First-principles data

extra H atom at the dangling bond of a C atom bound to three Si atoms near the interface in model 4 of SiO2 on the (0001) and (000-1) faces of 4H-SiC, interface 2 (SiO2 on the carbon face, (000-1), of 4H-SiC), 0.9 Å into the 4H-SiC | DFT-HSE06 (remark: one site in one model; a lower structure may be missing; this method missed its lab check) | H binding energy at fixed charge state q = 0 (free-atom reference, positive = bound) 4.41 eV | Eb(H) (free-atom reference, EF = EV of 4H-SiC, positive if bound) 4.41 eV | energy released on binding a free H atom with the Fermi level in the middle of the 4H-SiC band gap 4.41 eV | hydrogen binding energy referenced to the isolated atom in the n-type limit (Fermi energy at the CBM of 4H-SiC, positive if favorable) 3.04 eV
H-decorated Pt_Si near the (001) Si–SiO2 interface, 3.6 angstroms inside the silicon from interface 1 | DFT-r2SCAN (remark: one site in one model; not checked against measurements) | BE relative to gas-phase atomic H (EC − EF = 0 in Si, positive = favorable binding) 2.50 eV